First-principles data

V4AuC2S [P-6m2] by MACE-MPA-0 (machine-learned potential) → elastic stiffness constant C44 61.79 GPa, Poisson's ratio from the Hill-averaged bulk and shear moduli 0.322, longitudinal acoustic velocity (polycrystalline average) 5.883 km s⁻¹, polycrystalline transverse sound velocity 3.015 km s⁻¹, Debye characteristic temperature from elastic data 441.9 K
CaMg7 [P-6m2] by PET-OMAD-S (machine-learned potential) → heat of formation 0.00 eV/atom